## AbbA BaaB AbbA BaaB-stacked 4-layer GaSe, atomic planes listed from the bottom, A/B/C for anions and a/b/c for cations
rev-vdW-DF2 with spin-orbit coupling results
remark: not checked against measurements
VB maximum position w.r.t. the vacuum above the slab (at 0.11 of the Γ→K segment): -5.429 eV
share of the VBM partial charge density in layer 1 from the bottom: 15 %
share of the VBM partial charge density in layer 2 from the bottom: 35 %
share of the VBM partial charge density in layer 3 from the bottom: 35 %
share of the VBM partial charge density in layer 4 from the bottom: 15 %
CBM energy at the Γ point referenced to the top-surface vacuum level: -4.397 eV